Calculated properties

Compound  Symmetry  Case  Method  Remark  Result
CHOH* on O-precovered Ru(0001), 3.9 O nm⁻²  -  in-plane cell area 1.02 nm²  rev-vdW-DF2  this method missed its lab check on clean surfaces  formation energy (against CH4(g), H2O(g) and H2(g)) 1.12 eV
nitrogen-on-oxygen substitutional defect in InGaZnO<sub>4</sub> (amorphous, 3 K/ps cooling)  -  host O site (original neighbors: Ga 1.87 Å, Zn 2.06 Å, In 2.12 Å), Fermi level: CBM, references: 1/2 N<sub>2</sub>, 1/2 O<sub>2</sub>  DD-PBE0  a learned potential made the glass; not checked against measurements, and a related check on crystals missed; one site in one model  formation energy (charge +1) 5.89 eV; formation energy (charge -1) 2.93 eV
iridium  Fm-3m  Ir divacancy  DFT-PBEsol  the same calculation in r2SCAN missed its lab check on diffusion in compounds, but not in pure metals  formation energy 3.77 eV
Rh(CO)<sub>3</sub>* on O-precovered Rh(111), 4.0 O nm⁻²  -  in-plane cell area 1.01 nm²  RPBE//rev-vdW-DF2  the same calculation in rev-vdW-DF2 missed its lab check on clean surfaces; the layer rearranges into a higher form than its reference, and a lower one may exist; the search may have missed a lower arrangement of the layer  formation energy (against Rh(s), CH4(g), H2O(g) and H2(g)) 5.36 eV; change in adsorption energy from the clean surface (positive if weaker) 0.67 eV